Simulation summary

- Ba₄Te₃O in Pm3̄m: OFR2 volume 38.2 A^3/atom